Simulation summary

ordered CaSe$_{0.2}$S$_{0.8}$ (C2/m), substitutional F impurity at the S site ($\mathrm{F_{S}}$), Wyckoff site 4i, x = 0.4, y = 0, z = 0.1 / DFT-HSE06 / (1+/0) CTL above the VBM: 3.18 eV / (1+/0) CTL below the CBM: 0.05 eV
AlSnSbO$_6$ (P-31c), substitutional Ga impurity at the Sn site ($\mathrm{Ga_{Sn}}$) / r²SCAN with HSE06 band edges (remark: further charges may be stable) / (0/1-) CTL above the VBM: 1.35 eV / (0/1-) CTL below the CBM: 2.21 eV
alpha-GaPO$_4$ (P3$_1$21), substitutional N impurity at the O site ($\mathrm{N_{O}}$), Wyckoff 6c, x = 0.13, y = 0.73, z = 0.8 / DFT-HSE06 / (1+/0) CTL above the VBM: 1.37 eV / (1+/0) CTL below the CBM: 5.31 eV / (0/1-) CTL above the VBM: 3.30 eV / (0/1-) CTL below the CBM: 3.38 eV
LiSr2(CN2)Br3 (Fd-3m), Br vacancy / r²SCAN with HSE06 band edges / (1+/0) CTL above the VBM: 4.01 eV / (1+/0) CTL below the CBM: 1.21 eV / (0/1-) CTL above the VBM: 4.55 eV / (0/1-) CTL below the CBM: 0.67 eV
Mg6GeO8 (Fm-3m), interstitial Ge / r²SCAN with HSE06 band edges (remark: further charges may be stable) / (4+/2+) CTL above the VBM: 3.29 eV / (4+/2+) CTL below the CBM: 2.89 eV / (2+/0) CTL above the VBM: 5.24 eV / (2+/0) CTL below the CBM: 0.94 eV
Ag$_2$MgSnSe$_4$ (I-4), Se vacancy ($\mathrm{V_{Se}}$) / DD-RSH-CAM (remark: further charges may be stable) / (2+/1+) CTL above the VBM: 0.48 eV / (2+/1+) CTL below the CBM: 1.28 eV / (1+/0) CTL above the VBM: 0.56 eV / (1+/0) CTL below the CBM: 1.21 eV
Cd3ZnS4 (P-43m), Al on Zn's site / DFT-HSE06 / (1+/0) CTL above the VBM: 2.30 eV / (1+/0) CTL below the CBM: 0.03 eV
Ca3AsN (Pnma), N on As's site / r²SCAN with HSE06 band edges / (0/1-) CTL above the VBM: 1.63 eV / (0/1-) CTL below the CBM: 0.07 eV
BaCuScS$_3$ (Cmcm), antisite Sc on the Cu sublattice ($\mathrm{Sc_{Cu}}$) / DFT-HSE06 (remark: further charges may be stable) / (2+/1+) CTL above the VBM: 1.64 eV / (2+/1+) CTL below the CBM: 0.13 eV / (1+/0) CTL above the VBM: 1.74 eV / (1+/0) CTL below the CBM: 0.03 eV
bixbyite In$_2$O$_3$ (Ia-3), vacancy–Mg complex ($\mathrm{V_{In}}$–$\mathrm{Mg_{In}}$) / DFT-r2SCAN (remark: the host may rearrange around Mg_In–v_In(+1)) / (1+/0) CTL above the VBM: 0.24 eV
beta-BaCu$_4$S$_3$, substitutional K impurity at the Ba site ($\mathrm{K_{Ba}}$) / r²SCAN with HSE06 band edges (remark: The perfect crystal gains by a distortion that a defect or a carrier set off in another calculation, so it is probably unstable at 0 K, and these numbers are for the undistorted form) / (0/1-) CTL above the VBM: 0.01 eV / (0/1-) CTL below the CBM: 0.87 eV
ordered Mg$_{0.25}$Hg$_{0.25}$Zn$_{0.5}$S (I-42m), substitutional Al impurity at the Zn site ($\mathrm{Al_{Zn}}$) / DFT-HSE06 / (1+/0) CTL above the VBM: 2.65 eV / (1+/0) CTL below the CBM: 0.03 eV